DFT results

amorphous indium gallium oxide with an atomic In:Ga ratio of 1:2, O atom (bonded to 3 In and 1 Ga; 3.47 Å from the defect) at an O vacancy (charge 0; the missing O was bonded to 1 In and 2 Ga; nearest metals Ga at 1.2 Å, In at 2.2 Å, Ga at 2.6 Å, Ga at 2.8 Å and Ga at 3.5 Å)
functional: HSE06 on r2SCAN geometries
remark: such values missed their lab check; a learned potential made the glass
C_Q(¹⁷O): 2.33 MHz

amorphous gallium zinc oxide with an atomic Ga:Zn ratio of 1:1, O atom (bonded to 3 Ga; 3.05 Å from the defect) at an O vacancy holding one H (charge +1; as H on metal; the missing O was bonded to 3 Ga; nearest metals Ga at 1.9 Å, Ga at 2.4 Å, Ga at 2.8 Å, Zn at 2.9 Å and Zn at 3.4 Å)
functional: HSE06 on r2SCAN geometries
remark: such values missed their lab check; a learned potential made the glass
C_Q(¹⁷O): 5.40 MHz

amorphous indium zinc oxide with an atomic In:Zn ratio of 1:2, O atom (bonded to 1 In and 3 Zn; 2.54 Å from the defect) at an O vacancy holding one H (charge -1; as H on metal; the missing O was bonded to 2 In and 2 Zn; nearest metals Zn at 1.9 Å, In at 1.9 Å, Zn at 2.4 Å, In at 2.6 Å and Zn at 3.0 Å)
functional: HSE06 on r2SCAN geometries
remark: such values missed their lab check; a learned potential made the glass; it may ionize in a larger cell; metals trap two of the electrons, and in HSE06 such forms are almost never as stable as charge +1
C_Q(¹⁷O): 2.97 MHz

amorphous gallium zinc oxide with an atomic Ga:Zn ratio of 1:5, O atom (bonded to 4 Zn at 1.93 to 2.12 Å), melt-quench model no. 5, without defects
functional: r2SCAN with semicore states
remark: such values missed their lab check; a learned potential made the glass
C_Q(¹⁷O): 2.08 MHz

amorphous indium gallium oxide with an atomic In:Ga ratio of 2:1, O atom (bonded to 3 In and 1 Ga at 1.87 to 2.26 Å), melt-quench model no. 6, without defects
functional: r2SCAN with semicore states
remark: such values missed their lab check; a learned potential made the glass
C_Q(¹⁷O): 1.63 MHz

amorphous In-Ga-Zn oxide (In:Ga:Zn = 2:3:1), O atom (bonded to 2 In and 1 Ga at 1.88 to 2.18 Å), defect-free, quenched sample 3
functional: r2SCAN with semicore states
remark: such values missed their lab check; a learned potential made the glass
C_Q(¹⁷O): 3.58 MHz

amorphous indium zinc oxide with an atomic In:Zn ratio of 5:1, O atom (bonded to 3 In and 1 Zn at 2.00 to 2.27 Å), melt-quench model no. 4, without defects
functional: r2SCAN with semicore states
remark: such values missed their lab check; a learned potential made the glass
C_Q(¹⁷O): 3.38 MHz

non-crystalline In–Ga–Zn oxide with [In]:[Ga]:[Zn] = 3:2:1, O atom (bonded to 3 In; 3.55 Å from the defect) at interstitial H (charge -1; as a hydroxyl; nearest metals Zn at 2.4 Å, Ga at 2.4 Å, Ga at 2.5 Å, Ga at 2.7 Å and In at 2.9 Å)
functional: HSE06 on r2SCAN geometries
remark: such values missed their lab check; a learned potential made the glass; metals trap two of the electrons, and in HSE06 such forms are almost never as stable as charge +1; includes a lasting rearrangement of the glass
C_Q(¹⁷O): 4.08 MHz